DFT results

| compound | space group | method | refractive index | birefringence |
|---|---|---|---|---|
| LuSeCl | P2_1/m, No. 11 | PBE, of the electrons alone | 1.933 | 0.503 |
| Na2Al2O(BO3)2 | P-31c, No. 163 | r2SCAN, of the electrons alone, at long wavelengths | 1.546 | 0.078 |
| SmO(OH) | P2_1, No. 4 | r2SCAN, of the electrons alone, at long wavelengths | 1.892 | 0.075 |
| Na2SrGeO4 | Cmc21 | r2SCAN, of the electrons alone, at long wavelengths | 1.716 | 0.025 |